Ba3Ga2Ge2 (barium gallium germanide) in Immm, no. 71 by r2SCAN with the coupling to phonons => linear specific heat coefficient γ_el (r2SCAN, incl. any SOC correction) 7.58 mJ/(mol K²)
Zn2SiS4 in I-4, no. 82 by HSE => calculated VBM–CBM gap 3.87 eV
AgCu2PS4 in Pmn21, no. 31 by r²SCAN => G 28 GPa, modulus of elasticity 75 GPa
NaAgGa2O4 (sodium silver gallium oxide) in Pc, no. 7, temperature: 300 by r²SCAN => κ_ph ∥ c (300 K, BTE, r2SCAN) 3.24 W m⁻¹ K⁻¹
NpNiRu intermetallic in Imma, no. 74 by r²SCAN (remark: the magnetic order is undecided) => largest atomic magnetic moment 3.23 Bohr magnetons, saturation magnetisation μ_0M_s 0.00 T, Fermi-level spin polarization magnitude 0.00 %, E(lowest non-FM order) − E(FM) -1 meV per magnetic atom
yttrium scandate in P63cm, no. 185, gap: HSE06, wavelength: 589, thickness: 500 by r2SCAN with independent particles and HSE06's gap, at 589 nm => refractive index n at 589 nm (below the direct band gap) 1.95, birefringence at 589 nm (if below the direct band gap) 0.036
Ti4SiC2 (20-21) surface in P63/mmc, no. 194 by r²SCAN => work function 3.74 eV
Tb6RhCd5 in Immm by r2SCAN, with independent particles => extinction coefficient κ of the film at a wavelength of 193 nm 1.86, thin-film refractive index (n) at λ = 193 nm 1.20, thickness needed to block 193 nm light to OD 3 60 nm
ScZrSn intermetallic in P63/mmc, no. 194, start: r²SCAN by G0W0@r2SCAN => inelastic lifetime τ of 2 eV electrons in the G0W0 approximation 4.6 fs, λ_IMFP of electrons at an energy of 2 eV (G0W0) 1.2 nm, quasihole lifetime at 2 eV from one-shot GW 4.2 fs, inelastic scattering length of holes at 2 eV in the G0W0 approximation 1.2 nm, λ_IMFP of electrons at an energy of 5 eV (G0W0) 0.3 nm
Ca2(O2)3 in C2/m, no. 12 by r2SCAN+U+rVV10 => crystal density 2.77 g/cm^3, formation energy with respect to competing phases 202 meV atom⁻¹
Nd3GdAl4O12 (neodymium gadolinium aluminum oxide) in Pm, no. 6 by r²SCAN => crystal density 7.00 g/cm^3, formation energy with respect to competing phases 5 meV atom⁻¹
high-temperature clinoenstatite (magnesium metasilicate) in C2/c, no. 15 by r²SCAN => G 68 GPa, modulus of elasticity 172 GPa; vs measured: MgSiO3 (perovskite, Pnma): shear modulus = 177 GPa (298 K, Brillouin scattering); MgSiO3 (phase not stated): Young's modulus = 90 GPa (ceramic)